{"formula": "Zr₆Pt₂C", "sg": "P2₁/c", "xc": "r2SCAN", "electric field gradient (EFG) Vzz at carbon nuclei [×10²¹ V/m²]": -0.32, "electric field gradient asymmetry η at the carbon nucleus": 0.41}
{"formula": "Sr2RuIrSi2", "sg": "P-4m2", "xc": "r2SCAN", "450 nm reflectance [%]": 33, "550 nm reflectance [%]": 34, "633 nm reflectance [%]": 42, "650 nm reflectance [%]": 44}